Simulation summary

| crystal | symmetry | system | functional | result |
|---|---|---|---|---|
| BaGe2P2 | P42mc | C on P's site | r²SCAN with HSE06 band edges | zero-phonon line for electron capture in charge state 0 0.91 eV; relaxation energy for electron capture in charge state 0 0.40 eV; mean phonon energy ħω for electron capture at q = 0 20 meV; lower bound on the HR factor for electron capture at charge 0 19.4; classical activation energy for non-radiative electron capture by a centre of charge 0 0.16 eV; luminescence peak if a centre of charge 0 captures an electron radiatively 0.51 eV |
| Cd3BeTe4 | I-42m, No. 121 | beryllium-site lithium | r²SCAN+rVV10 with HSE06 band edges | number of unpaired electrons in the 0 charge state 1; number of unpaired electrons in the -1 charge state 0.00 |